Computed values

Crystal, Case, Method, Remark, Result
amorphous In-Ga oxide (In:Ga = 1:5), "O atom (neighbours Ga at 1.88 Å (which has 4 O), Ga at 1.91 Å (4 O), In at 2.14 Å (5 O)), defect-free, quenched sample 8, 1 eV broadening, energy scale calibrated to ZnO's measured peak", r2SCAN with half a core hole, not checked against measurements; a learned potential made the glass, oxygen K-edge photoabsorption cross section at peak 1 of 2 1.20 Mb; O K-edge absorption cross section at the 2nd of 2 peaks 1.16 Mb
"a-InGaZnO4 (low density, 5.24 g/cc)", "O atom (neighbours Ga at 1.86 Å (which has 4 O), Zn at 1.94 Å (4 O), In at 2.21 Å (6 O)), pristine structure from quench run 5, 1 eV line broadening, absolute energy scale set by the measured peak of ZnO", LAK with a full core hole on r2SCAN geometries, not checked against measurements; a learned potential made the glass, "oxygen K-edge photoabsorption cross section at peak 1 of 4 1.04 Mb; O K-edge absorption cross section at the 2nd of 4 peaks 0.78 Mb; O K-edge XANES intensity at the top of peak 3 of 4 (as a cross section) 0.48 Mb; O K-edge NEXAFS peak height (absolute cross section, 4th of 4 peaks) 0.49 Mb"